With r2SCAN+rVV10, we obtain for one Al adatom on strained Cu(110) (ε_xx = ε_yy = +1.5%) a shortest distance to an Cu atom at the most stable adsorption site of 2.40 angstrom, a perpendicular height over the clean surface's highest atom, in the most favorable site of 1.17 angstrom, a q_Bader at the most stable adsorption site of 0.99 e and an unsigned Hirshfeld spin moment of the adatom in its ground-state adsorption site of 0.00 μB.